LAK ΔSCF on r2SCAN geometries predicts that an O atom (neighbours Zn at 1.94 Å (which has 4 O), Zn at 1.95 Å (4 O), Zn at 2.04 Å (4 O), In at 2.23 Å (3 O); 3.5 Å from the defect) at an O vacancy holding one H (charge -1; as H on metal; the missing O was bonded to 1 In, 1 Ga and 1 Zn; nearest metals In at 1.7 Å, Zn at 1.8 Å, Ga at 2.3 Å, In at 3.7 Å and In at 4.2 Å) in a-InGaZnO$_4$ at a low density of 4.75 g/cm³ (remark: not checked against measurements; a learned potential made the glass; metals trap two of the electrons, and in HSE06 such forms are almost never as stable as charge +1; without the cell's charged background, about 0.2 eV higher per unit of positive charge) has a XPS chemical shift ΔE$_b$ of the O 1s level relative to its mean in the defect-free film of -0.32 eV. DLPNO-CCSD(T)/CBS//B3LYP-D4 plus ωB97M-V/SMD solvation with no outer waters predicts that aqueous complex formation ([Pb(H$_2$O)$_6$]^2+ + C$_2$H$_2$N$_3$^- = [Pb(C$_2$H$_2$N$_3$)(H$_2$O)$_3$]^+ + 3 H$_2$O) (ligand, in any protonation state: 1,2,4-triazole) (remark: the same calculation in ωB97M-V/SMD missed its lab check; the method's mean absolute error on like measurements is 9.5 log units) has a log K for binding at 25 °C of 10.2. LC-ωPBE-D3(BJ)/SMD//B3LYP-D4 gives aqueous-phase silicon–nitrogen bond hydrolysis assisted by HF in silicon nitride modeled as the Si(NH$_2$)$_2$(OH)-NHSiH$_3$ cluster (3 further explicit waters, etchant at 1 mol/L, associative path) (remark: this method missed its lab check; the change with temperature is unreliable; probably overstates the barrier, as another protonated group would leave first; ωB97M-V's Si-N barriers are far below those from measured etch rates) a base-10 logarithm of the per-bond Eyring rate in s⁻¹ at 80 °C and an etchant concentration of 1 mol L⁻¹ of 4.8. r2SCAN-D4//ωB97X-D3(BJ) gives dissociative electron attachment to gas-phase TiHCl$_2$ yielding Cl⁻ and TiHCl (remark: not checked against measurements) a minimum energy thermochemically required for the reaction at 0 K of 1.23 eV. ωB97M-V//PBE0-D3(BJ) predicts that the gas-phase reaction GaEt3(PH3) → GaEt3 + PH3 (remark: this method missed its lab check) has an enthalpy of bond dissociation at 298 K of 31.8 kJ/mol, a ΔG$_r$ at 298 K and 1 bar of -8 kJ/mol, a ΔG$_r$ at 500 K and 1 bar of -37 kJ/mol and a ΔG$_r$ at 700 K and 1 bar of -64 kJ/mol. r²SCAN predicts that the substitutional-interstitial W-N pair (W on the Cu site) in cubic copper in Fm$\bar{3}$m (108-site supercell) (remark: not checked against measurements) has a maximum binding energy among the configurations examined (attraction positive) of 1.356 eV. PBEsol ΔSCF on r2SCAN+rVV10 geometries predicts that a C atom (in C2H6Al; bonded to 3 H and Al) of reacted AlMe2Cl (split into C2H6Al (on Mo) and Cl (on Mo)) on bare Mo(110) (coverage 0.89 per nm²) (remark: not checked against measurements; other products may be lower) has a C 1s core-electron binding energy shift (ΔCEBE) relative to C attached to 3 H and Al in an isolated (CH3)2AlCl molecule, once the adsorbate-free surface's work function is added of -1.90 eV. r2SCAN-D4//PBE0-D3(BJ) predicts that the gas-phase reaction GeI4 + HF → GeFI3 + HI (remark: not checked against measurements; the barrier from the reactants' complex may be much higher) has an enthalpy of activation, ΔH‡, at T = 298 K for a single step, with separated reactants as the zero of enthalpy of 105.8 kJ/mol.